Computed values

DFT-PBEsol run on OH-terminated α-cristobalite SiO₂(101) with 4.9 single Si-OH groups per nm², band of the Si-O stretch of OH bonded to Hf and Si (one mode per cell) at the reacting site before the step O-HfCl3* + O → O-HfOCl2* + Cl (earlier: HfCl4 binds at O-H and loses Cl as HCl), 1.6 nm² surface cell (remark: such values missed their lab check in r2SCAN+rVV10; less sure, as it couples to atoms that were held) finished: harmonic wavenumber = 807 cm⁻¹